Cd2Cs2STe2 (111) (No. 12) by r2SCAN+rVV10 => specific surface energy 0.30 J m⁻²
LaCuOS (lanthanum copper oxysulfide) (No. 129), (101) surface plane by r2SCAN => specific surface energy 0.78 J m⁻²
ordered Hf0.5Ti0.5WC2 (10-12) (No. 164) by r2SCAN => specific surface energy 2.67 J m⁻²
NaInTe2 (sodium indium telluride) (No. 166), (10-14) surface plane by r2SCAN+rVV10 => specific surface energy 0.29 J m⁻²
C4MgOSi4 (11-20) (No. 156) by PBEsol => specific surface energy 2.88 J m⁻²
ZnBeTe2 (zinc beryllium telluride) (No. 122), (110) surface plane by r2SCAN+rVV10 => specific surface energy 0.50 J m⁻²
Li-Y-Cu-Al compound LiYCuAl (No. 216), (100) surface plane by r2SCAN => specific surface energy 1.35 J m⁻²
ordered In0.25Al0.75P (100) (No. 31) by r2SCAN => specific surface energy 0.86 J m⁻²